Calculated properties

AgAl5Te8 [C2]; r2SCAN+rVV10; mean Bader atomic volume of silver: 24.4 Å^3; mean Bader atomic volume of aluminum: 8.8 Å^3; mean Bader atomic volume of tellurium: 45.9 Å^3
Ba₆Pt₂PI₃ [C2/m]; r2SCAN+rVV10; mean Bader atomic volume of barium: 29.7 Å^3; mean Bader atomic volume of platinum: 42.8 Å^3; mean Bader atomic volume of phosphorus: 42.1 Å^3; mean Bader atomic volume of iodine: 52.7 Å^3
SrAg₆Sb₂ [P4/mmm]; r2SCAN; mean Bader atomic volume of strontium: 21.3 Å^3; mean Bader atomic volume of silver: 19.4 Å^3; mean Bader atomic volume of antimony: 32.9 Å^3
La₄YTe₇ [Cm]; r2SCAN+rVV10; mean Bader atomic volume of lanthanum: 24.0 Å^3; mean Bader atomic volume of yttrium: 16.8 Å^3; mean Bader atomic volume of tellurium: 44.6 Å^3